Simulation summary

NiPTh (Immm) was studied in r2SCAN, where its crystal density equals 9.61 g/cc, its cohesive energy (E$_{coh}$) equals 5.77 eV per atom and its electronic density of states at the Fermi level N(E$_{F}$) equals 0.532 per eV per atom.